r2SCAN meta-GGA gives CaVO₂ (space group No. 166) (remark: without LO-TO splitting) a highest Γ-point phonon frequency of 484 cm⁻¹.